DFT results

r²SCAN-D4/SMD//B3LYP-D4 run on Ge-O bond breaking by F⁻(aq) in GeO modeled as a Ge(OH)-OGeOH cluster, associative attack at 1 molar etchant, with 3 more water molecules included explicitly (remark: this method missed its lab check) finished: ΔG of the reactant complex vs. separated reactants (25 °C) = 15.5 kJ/mol, ΔG for forming the first intermediate, an adduct, from the separate reactants at 25 °C = -5.4 kJ/mol, relative Gibbs energy of TS2 (2 H transfers, 25 °C, separated reactants = 0) = 2.5 kJ/mol, Gibbs free energy of the second intermediate (adduct) relative to the separated reactants at 25 °C = -2.0 kJ/mol, G_rel of the 3rd TS (2 H transfers, T = 25 °C, separated reactants as reference) = -1.1 kJ/mol, Gibbs energy of the third reaction intermediate (adduct) minus the summed Gibbs energies of the individual reactants at 25 °C = -8.1 kJ/mol
HSE06 on r²SCAN+rVV10 geometries run on Mg-doped polar orthorhombic ZrO2 (Pca2₁) with Mg on 6.25% of cation sites and charge-compensating vacancies on 3.12% of O sites, (001) thin film, +2% epitaxial strain, one Zr30Mg2O62 SQS supercell, lowest unconstrained path found for ferroelectric switching of 32 f.u. (remark: not checked against measurements) finished: energy barrier to polarisation reversal, ΔE_b = 11.3 meV per formula unit
PBEsol on r²SCAN geometries run on substitutional bismuth on an ruthenium site in a-Ru50Zr50, site-averaged (remark: not checked against measurements; a learned potential made the glass) finished: substitution energy relative to bulk Bi and bulk Ru = 0.50 eV
r²SCAN+rVV10 run on iron-doped 2H-MoSe2 (P63/mmc) at a doping level of 6.7×10²⁰ atoms/cm³ (4.17% Mo-site substitution), bulk layered crystal, periodic array of neutral dopants, at the undoped r2SCAN+rVV10 lattice, site symmetry mm2 (remark: not checked against measurements; another form is close in energy, and other methods may prefer it) finished: interatomic distance from Fe averaged over its first nearest neighbors (1NN) = 2.423 angstrom, d_min(Fe–NN) = 2.412 angstrom, longest bond length around Fe = 2.444 angstrom, Fe off-center displacement = 0.12 angstrom, magnetic moment per dopant atom = 2 μB, average distance from the original host atom to its nearest neighbors before substitution = 2.530 angstrom
PBE0-D3(BJ) on r²SCAN+rVV10 geometries run on HfSiO4 in non-crystalline form, reaction Si-O + CH3OH → Si-OCH3 + H-O of one molecule with one Si-O bond, one reaction site chosen for a low transition state: 1.62 Å bond, attacked Si 4-fold coordinated by O, leaving O linked to 1 Si and 2 Hf, making angles of 93° and 171° with the bond (remark: not checked against measurements; a learned potential made the glass; other bonds change too; the search is unsure in glasses with a metal) finished: pre-reaction complex (PRC) formation energy from the free gas molecule and the empty glass host = -0.69 eV
rev-vdW-DF2 run on pristine (10-10) face of GaN, ordered monolayer of the thiol C6HF5S (R-SH → RS* + H*, R = pentafluorophenyl, H* on a surface anion), coverage 3.04 molecules nm⁻², 1 per surface cell (remark: not checked against measurements) finished: energy change per molecule on reaction of the gas with the uncoated surface (negative if energy is released) = -3.08 eV, reaction energy per unit area relative to the uncoated surface and gas-phase molecules (negative = favorable) = -9.4 eV/nm²
DD-PBE0 on HSE06 geometries run on monoclinic HfO2 (P21/c), Pb on Hf's site, charge +1, spin 1/2, about C1 symmetry, nucleus: O with 3 Hf at 2.04 to 2.16 Å, 2.66 Å from the atom with the most spin (remark: the sign means little, as η is near 1) finished: nuclear quadrupole coupling constant of ¹⁷O = 1.06 MHz
(RPA+rSE)@PBEsol//r²SCAN+rVV10 run on α-quartz SiO2(10-10) with 7.6 vicinal silanols per nm², after adsorbing 6.1 HF per nm², reaction HF(g) → HF(surface, split or whole), 1.31 nm² cell (remark: not checked against measurements) finished: coverage-averaged reaction energy, 0 → this coverage = -0.80 eV
HSE06 on r²SCAN geometries run on amorphous In-Ga oxide (In:Ga = 1:5), Ga atom (bonded to 4 O; 3.61 Å from the defect) at an O vacancy holding two H (charge +2; as one H on metal and a hydroxyl; the missing O was bonded to 1 In and 2 Ga; nearest metals Ga at 1.8 Å, Ga at 1.9 Å, In at 2.5 Å, Ga at 3.2 Å and Ga at 3.6 Å) (remark: such values missed their lab check; a learned potential made the glass) finished: ⁷¹Ga quadrupolar coupling constant C_Q = 25.7 MHz
ωB97M-V//ωB97X-D3(BJ) run on gas-phase dissociation CrCp(OH)⁺ → Cr(OH) + Cp⁺ (remark: not checked against measurements; unsure, as CCSD(T) disagrees) finished: E_diss at 0 K = 5.06 eV
r²SCAN+rVV10 run on bare Pd(111), Cl atom (bonded to 3 Pd of the surface; one of 2 alike) of reacted Cl2 (split into 2 × Cl (on Pd)), coverage 0.95 per nm² (remark: other products may be lower) finished: shortest adsorbate–surface Cl–Pd distance = 2.42 angstrom, Cl-Pd bond length to surface (max) = 2.43 angstrom, height along the surface normal, measured from the adsorbate-free slab's topmost heavy atom = 1.8 angstrom
HISS run on H_i near the Al2O3/InP(001) interface with In termination, 0.7 Å into the amorphous Al2O3 from interface 2, the lower cation-terminated (001) face of InP against Al2O3, bonded to 1 O at charge +1, bonded to 1 In at charge -1 (remark: one site in one model; one charge is only metastable; includes a wider rearrangement of the stack; the H stays a proton, with its electrons on the stack's own atoms; its depth differs with its charge; the same calculation in HSE06 missed its lab check) finished: defect transition level (+1/0) above E_V of InP = 2.91 eV
r²SCAN molecular dynamics run on rearranged form of amorphous InGaZnO4 with OH, then modified (OH replaced by Br: 6.9 per nm²), recoil ejection of ZnBr from the surface, kick along the outward normal to the group ZnBr as a whole with ligands that it shared with its neighbours, which has 2 Zn-O, 1 Zn-Br, 1 Br-In and 1 Br-Zn bonds to the surface and whose Zn lies 1.66 Å below the highest atom, 1.16 nm² cell at 0 K, one trajectory after a recoil of 4.775 eV, the departing fragment being the kicked atoms with any ligands that hung on them, less any that have broken away (remark: may be off, as the trajectory didn't conserve energy well; a learned potential made the glass) finished: rise of the departing fragment at 584.03 fs = 6.51 angstrom, rise of the departing fragment at 638.02 fs = 7.01 angstrom
GGA-PBEsol run on β-Si3N4(0001) with surface densities of 6.0 nm⁻² for NH2 and 6.0 nm⁻² for NH, band of the rock of CH3 bonded to O (4 modes per cell) at the reacting site after the step N-H* + SiPh(OMe)3 → N-SiPh(OMe)2* + MeOH, lateral cell size 1.5 nm² (remark: not checked against measurements; the product may have lower forms) finished: integrated IR absorption intensity per cell, polarised along the surface normal = 10 km/mol
PBEsol on HSE06 geometries run on α-aluminum oxide (R-3c), vanadium-for-Al substitution, charge -1, spin 3/2, about C3 symmetry, nucleus: Al with 6 O at 1.81 to 1.98 Å, 3.52 Å from the atom with the most spin, mean of 3 alike (remark: the isotropic part lacks core polarization) finished: ²⁷Al Fermi contact coupling A_iso = 4.98 MHz, ²⁷Al anisotropic hyperfine constant b (A∥ = a + 2b) = 0.56 MHz
rev-vdW-DF2 run on diffusion of subsurface O toward the Si-terminated PtSi(011) surface, cell axes with b < a < c, 1.3 O/nm², from the most stable site within the top 2.37 Å out to the most stable site on the surface (remark: not checked against measurements; metastable, as a structure with a displaced host atom lies lower; the saddle leads to a state with a displaced host atom) finished: overall barrier height excluding zero-point energy = 1.14 eV, ZPE(TS) − ZPE(IS) = -0.02 eV, ν_0(300 °C) = 6.4e+12 s⁻¹
HSE06 on r²SCAN geometries run on amorphous 1:2:1 indium-gallium-zinc oxide, Zn atom (bonded to 5 O; 3.41 Å from the defect) at an O vacancy (charge +2; the missing O was bonded to 1 In, 1 Ga and 1 Zn; nearest metals Ga at 1.9 Å, Zn at 2.1 Å, In at 3.0 Å, In at 3.1 Å and In at 3.4 Å) (remark: such values missed their lab check; a learned potential made the glass; the structure isn't a minimum in HSE06; includes a lasting rearrangement of the glass) finished: electric quadrupole interaction constant C_Q(⁶⁷Zn) = -11.7 MHz
GGA-PBEsol run on Ru(0001) with no preadsorbed species, band of the antisymmetric Ti-Cl stretch of Cl bonded to Ru and Ti (one mode per cell) at the reacting site before the step TiCl2* → TiCl* + Cl* (earlier: TiCl4 dissociates at its bond to Cl, then the fragment gives Cl to the face), lateral cell size 1.0 nm² finished: average bond length for the stretching mode = 2.319 angstrom
r²SCAN+rVV10 run on otherwise clean Si0.75Ge0.25(001)-2×1, band of the Si-H stretch of SiH bonded to three Si (one mode per cell) at the reacting site before the step Cl* + H* → HCl(g) (at the two atoms of one dimer (Si-Cl and Si-H)), 2.4 nm² cell (remark: not checked against measurements) finished: integrated IR absorption intensity per cell, polarised along the surface normal = 12 km/mol
ωB97M-V//r²SCAN+rVV10 run on surface-fluorinated monoclinic HfO2(-111) (F coverage: 18.3 atoms/nm²), reaction Hf(tfac)2* + 2 F* → Hf vacancy + HfF2(tfac)2(g) (tfac = trifluoroacetylacetonate) at a top Hf atom (originally bonded to 6 F; already out on the surface, 6.3 Å from its lattice site), rebuilt surface, 1.31 nm² simulation cell (remark: not checked against measurements; crowded by its periodic images; the surface has many rebuilt forms, and lower ones may exist; the surface is metastable, as it has a lower form) finished: energy cost of releasing the etch product from the surface into the gas phase = 3.86 eV
r²SCAN ΔSCF on HSE06 geometries run on unstrained Si0.25Ge0.75(001) with an overlayer of SiO2, O atom (bonded to 2 Si at 1.61 to 1.63 Å with an angle of 138°; 3.3 Å from the defect's centre; 1.4 Å into the amorphous SiO2 from the interface) at a Ge dangling bond (backed by two Si and one Ge) (charge 0; spin moment 1 μB; 0.9 Å into the Si0.25Ge0.75 from the interface) in a stack (remark: atoms' shifts narrowly missed their lab check; one small model of the interface; the alloy is an ordered stand-in; the mean of any spin-split line) finished: E_B − ⟨E_B⟩ for O 1s (average taken inside the amorphous SiO2 without the defect) = -0.70 eV
ωB97X-D3(BJ) run on gas-phase protolysis Hf(N(CH3)2)3Cp + N2H4 → Hf(N(CH3)2)2(NH2NH)Cp + HN(CH3)2 finished: length of the newly formed Hf–N bond in the first product = 2.05 angstrom, MBO of the newly formed Hf–N bond in product 1 = 1.30, Hirshfeld charge of Hf in the first product = 0.60 e, newly formed H–N bond distance in product 2 = 1.01 angstrom, Mayer bond index for the H-N bond formed in the second product = 0.98
r²SCAN ΔSCF run on amorphous In-Ga-Zn oxide (In:Ga:Zn = 1:3:6), Ga atom (with a share of the trapped electrons; neighbours O at 1.87, 1.99, 2.00 and 2.07 Å; nearest metal Ga at 2.47 Å; 2.6 Å from the defect) at interstitial H (charge -1; as a hydroxyl; nearest metals Zn at 2.4 Å, In at 2.6 Å, Ga at 2.6 Å, Ga at 2.6 Å and Zn at 2.7 Å) (remark: not checked against measurements; a learned potential made the glass; metals trap two of the electrons, and in HSE06 such forms are almost never as stable as charge +1; without the cell's charged background, about 0.2 eV higher per unit of positive charge) finished: E_B(Ga 2p) − ⟨E_B(Ga 2p, defect-free film)⟩ = -0.36 eV
ωB97M-V//ωB97X-D3(BJ) run on gas-phase dissociative ionization e⁻ + PdCl2(tmeda) → PdCl(tmeda)⁺ + Cl + 2 e⁻, tmeda: tetramethylethylenediamine (remark: not checked against measurements) finished: thermodynamic threshold (T = 0 K) = 9.72 eV